Calculated properties

- cubic Co2RhSn in F-43m, #216, compare: mixture: DFT-PBEsol band gap calculated with the PBEsol functional 0.00 eV
- hexagonal Sc6FePb2 in P-62m, #189: DFT-PBEsol net magnetic moment μ 0.00 Bohr magnetons per atom